Simulation summary

Crystal; Space group; Functional; Result
Ca2RhAu; P4/mmm; r2SCAN meta-GGA; "electric field gradient Vzz at Ca -1.24 ×10²¹ V/m²; electric field gradient asymmetry η at the calcium nucleus 0.30; magnitude of CQ(Ca) 1.22 MHz; highest Ca NQR frequency 0.260 MHz; electric field gradient Vzz at Rh -3.33 ×10²¹ V/m²; electric field gradient asymmetry η at the rhodium nucleus 0.00"
orthorhombic Al3Au2IrTi2Hf; Amm2; r2SCAN meta-GGA; "electric field gradient Vzz at Hf -5.53 ×10²¹ V/m²; electric field gradient asymmetry η at the hafnium nucleus 0.78; magnitude of CQ(Hf) 451 MHz; highest Hf NQR frequency 90.3 MHz; electric field gradient Vzz at Ti -1.59 ×10²¹ V/m²; electric field gradient asymmetry η at the titanium nucleus 0.61"
orthorhombic PtK2Te2; Immm; r2SCAN+rVV10; "electric field gradient Vzz at K -2.05 ×10²¹ V/m²; electric field gradient asymmetry η at the potassium nucleus 0.24; magnitude of CQ(K) 2.99 MHz; highest K NQR frequency 1.51 MHz; electric field gradient Vzz at Te -34.3 ×10²¹ V/m²; electric field gradient asymmetry η at the tellurium nucleus 0.24"
ThSn2; Cmcm; r2SCAN meta-GGA; "electric field gradient Vzz at Th -6.35 ×10²¹ V/m²; electric field gradient asymmetry η at the thorium nucleus 0.33; magnitude of CQ(Th) 477 MHz; highest Th NQR frequency 140 MHz"
triclinic FeGe3; P-1; r2SCAN meta-GGA; "electric field gradient Vzz at Fe 2.47 ×10²¹ V/m²; electric field gradient asymmetry η at the iron nucleus 0.57"
rhombohedral Ag4MgCa2Sr; R-3m; r2SCAN meta-GGA; "electric field gradient Vzz at Sr -1.16 ×10²¹ V/m²; electric field gradient asymmetry η at the strontium nucleus 0.00; magnitude of CQ(Sr) 8.55 MHz; highest Sr NQR frequency 1.42 MHz; electric field gradient Vzz at Ca 2.15 ×10²¹ V/m²; electric field gradient asymmetry η at the calcium nucleus 0.00"
rhombohedral BiCa2SbO6; R3; r2SCAN meta-GGA; "electric field gradient Vzz at Bi 2.28 ×10²¹ V/m²; electric field gradient asymmetry η at the bismuth nucleus 0.00; magnitude of CQ(Bi) 23.3 MHz; highest Bi NQR frequency 3.88 MHz; electric field gradient Vzz at Sb 2.61 ×10²¹ V/m²; electric field gradient asymmetry η at the antimony nucleus 0.00"
orthorhombic GaY3Si3; Imm2; r2SCAN meta-GGA; "electric field gradient Vzz at Ga -1.20 ×10²¹ V/m²; electric field gradient asymmetry η at the gallium nucleus 0.13; magnitude of CQ(Ga) 4.95 MHz; highest Ga NQR frequency 2.48 MHz"
monoclinic VSnTe4; C2/m; r2SCAN+rVV10; "electric field gradient Vzz at Sn -0.87 ×10²¹ V/m²; electric field gradient asymmetry η at the tin nucleus 0.86; electric field gradient Vzz at V 6.04 ×10²¹ V/m²; electric field gradient asymmetry η at the vanadium nucleus 0.77; magnitude of CQ(V) 7.59 MHz; highest V NQR frequency 1.52 MHz"
glaserite-type Cs1.5Na0.5MoO4; -; r2SCAN meta-GGA; "electric field gradient Vzz at Na -0.36 ×10²¹ V/m²; electric field gradient asymmetry η at the sodium nucleus 0.00; magnitude of CQ(Na) 0.916 MHz; highest Na NQR frequency 0.458 MHz; electric field gradient Vzz at Mo -2.22 ×10²¹ V/m²; electric field gradient asymmetry η at the molybdenum nucleus 0.00"
tetragonal Ru4CrTa5; P4/mmm; r2SCAN meta-GGA; "electric field gradient Vzz at Cr 3.63 ×10²¹ V/m²; electric field gradient asymmetry η at the chromium nucleus 0.00; magnitude of CQ(Cr) 13.2 MHz; highest Cr NQR frequency 6.58 MHz"
triclinic Fe3YBa4O12; P-1; r2SCAN+U; "electric field gradient Vzz at Y -6.17 ×10²¹ V/m²; electric field gradient asymmetry η at the yttrium nucleus 0.19"
DyNi4Cd; F-43m; r2SCAN meta-GGA; "electric field gradient Vzz at Dy 0.00 ×10²¹ V/m²; electric field gradient Vzz at Ni -1.69 ×10²¹ V/m²; electric field gradient asymmetry η at the nickel nucleus 0.00; magnitude of CQ(Ni) 6.63 MHz; highest Ni NQR frequency 3.31 MHz; electric field gradient Vzz at Cd 0.00 ×10²¹ V/m²"
tetragonal Ag6MgGe; P4/mmm; r2SCAN meta-GGA; "electric field gradient Vzz at Mg -0.51 ×10²¹ V/m²; electric field gradient asymmetry η at the magnesium nucleus 0.00; magnitude of CQ(Mg) 2.48 MHz; highest Mg NQR frequency 0.743 MHz; electric field gradient Vzz at Ge -1.86 ×10²¹ V/m²; electric field gradient asymmetry η at the germanium nucleus 0.00"
triclinic C32H28Ag2F2N2O4; P-1; r2SCAN+rVV10; "electric field gradient Vzz at F 27.2 ×10²¹ V/m²; electric field gradient asymmetry η at the fluorine nucleus 0.16"
orthorhombic Sn4Rh5Ca2; Fmmm; r2SCAN meta-GGA; "electric field gradient Vzz at Ca 1.66 ×10²¹ V/m²; electric field gradient asymmetry η at the calcium nucleus 0.44; magnitude of CQ(Ca) 1.64 MHz; highest Ca NQR frequency 0.345 MHz; electric field gradient Vzz at Sn -19.4 ×10²¹ V/m²; electric field gradient asymmetry η at the tin nucleus 0.63"